With r2SCAN+rVV10, we obtain for hexagonal WC(10-10)/α-MoB(001) a work of separation W_sep of 4.84 J m-2, a minimum distance across the interface d_min of 1.63 Å and a contact potential difference Φ(WC) − Φ(MoB) of 0.940 eV.